Calculations on SnPbGe2 (R3m) with DFT (r2SCAN) yield a heat of formation of 0.14 eV/atom.
Calculations on Hf5S2Se8 (P-3m1) with optB88-vdW yield a heat of formation of -1.53 eV/atom.
Calculations on SnCdTe2 (P4mm, #99) with SevenNet-0 (machine-learned potential) (remark: doubtful: it includes the strain energy of another functional's geometry) yield a heat of formation of -0.18 eV/atom.
With DFT (PBE), we obtain for YGa2AlN4 (P3m1) (remark: doubtful: it includes the strain energy of another functional's geometry) a heat of formation of -0.83 eV/atom.
With PBE+U, we obtain for VK2RbF7 (P4/mbm, #127) a heat of formation of -3.13 eV/atom.
Calculations on PdK2F4 (I4/mmm, #139) with DFT (PBEsol) yield a heat of formation of -2.09 eV/atom.
Calculations on SnTiSr2O6 (P4mm, #99) with MACE-MPA-0 (machine-learned potential) yield a heat of formation of -2.81 eV/atom.
Calculations on NbMg14Ca (P-6m2, #187) with DFT (LDA) yield a heat of formation of 0.09 eV/atom.
Calculations on Al2Ga3P3As2 (R3m, #160) with AM05 yield a heat of formation of -0.41 eV/atom.
With r2SCAN+rVV10, we obtain for Mg2GeZnO4 (P4/mmm) (remark: doubtful: it includes the strain energy of another functional's geometry) a heat of formation of -1.99 eV/atom.
With DFT (r2SCAN), we obtain for HgTe2I (Pmma, #51) (remark: doubtful: it includes the strain energy of another functional's geometry) a heat of formation of -0.12 eV/atom.
Calculations on Zr2TiO6 (Immm, #71) with DFT (r2SCAN) yield a heat of formation of -3.44 eV/atom.
Calculations on Mn2Co4HgGe (R-3m) with DFT (r2SCAN) (remark: doubtful: it includes the strain energy of another functional's geometry) yield a heat of formation of 0.02 eV/atom.
With r2SCAN+rVV10, we obtain for Hf3Sr2BaO9 (P4/mmm, #123) (remark: doubtful: it includes the strain energy of another functional's geometry) a heat of formation of -3.80 eV/atom.
Calculations on W4Mo3 (I4mm) with DFT (PBEsol) yield a heat of formation of 0.37 eV/atom.
Calculations on WMoO5 (I4mm, #107) with PW91 yield a heat of formation of -1.99 eV/atom.
Calculations on Mn12Tb2Si7 (P-6, #174) with DFT (PBE) yield a heat of formation of -0.40 eV/atom.
Calculations on SbAl5PAs5 (Cm, #8) with DFT (PBEsol) yield a heat of formation of -0.27 eV/atom.
Experiment gives MgSiO3 (Pnma) a formation enthalpy of -1457 kJ/mol (Mg-perovskite, 298 K). Calculations on bridgmanite (MgSiO3) (Pnma, #62) with WC (remark: doubtful: it includes the strain energy of another functional's geometry) yield a heat of formation of -2.78 eV/atom.
With SevenNet-l3i5 (machine-learned potential), we obtain for MoNbTe4 (P2_1/m, #11) (remark: doubtful: it includes the strain energy of another functional's geometry) a heat of formation of -0.36 eV/atom.
With DFT (LDA), we obtain for MoTa2NbS8 (P-6m2, #187) (remark: doubtful: it includes the strain energy of another functional's geometry) a heat of formation of -1.19 eV/atom.
Calculations on Pt3Ti3GeSi2 (P-62m, #189) with DFT (r2SCAN) yield a heat of formation of -0.96 eV/atom.
With DFT (r2SCAN), we obtain for ReCrS4 (P2/m, #10) (remark: doubtful: it includes the strain energy of another functional's geometry) a heat of formation of -0.45 eV/atom.
With SevenNet-0 (machine-learned potential), we obtain for ordered Sc0.75Ga0.25N (P4/mmm, #123) a heat of formation of -1.50 eV/atom.
With PBE+U, we obtain for FeBe2BaO4 (P-62c, #190) a heat of formation of -2.65 eV/atom.
Calculations on B4Ge (R-3m, #166) with DFT (PBEsol) yield a heat of formation of 0.30 eV/atom.
Calculations on Heusler MnRu2Si (Fm-3m) with LAK (remark: not the ground state; doubtful: it includes the strain energy of another functional's geometry) yield a heat of formation of -0.50 eV/atom.
Calculations on Sn6GaAlZr10 (P-31m, #162) with DFT (r2SCAN) yield a heat of formation of -0.70 eV/atom.
Calculations on VLiS2 (C2/m, #12) with PET-OMat-S (machine-learned potential) yield a heat of formation of -1.07 eV/atom.
Calculations on AlGa3Ni2La2 (Amm2, #38) with DFT (PBEsol) yield a heat of formation of -0.60 eV/atom.
Calculations on NbW3S5Se3 (P3m1, #156) with DFT (r2SCAN) (remark: doubtful: it includes the strain energy of another functional's geometry) yield a heat of formation of -0.84 eV/atom.
With DFT (PBE), we obtain for NiCo5Ru2 (P4/mmm, #123) (remark: doubtful: it includes the strain energy of another functional's geometry) a heat of formation of 0.14 eV/atom.